DFT results

Task: estimate the r2SCAN+D3(BJ) result for a neutral vacant selenium site (site 3 of 3) in Hf2TiSe3Te3 [P3m1] (36-atom supercell, referenced to the pure elements).
Answer: defect formation energy 4.35 eV

In the lab, HoRu2Si2 (I4/mmm) shows an ordered moment of 9.25 μB (for Ho).
Q: What does HSE06 give for HoRu2Si2 [I4/mmm]?
A: The density of states within about 0.2 eV of the Fermi level is 0.367 states/eV per atom, the spin polarisation near the Fermi level is -4.61 % and the largest spin moment on one atom is 4.052 μB.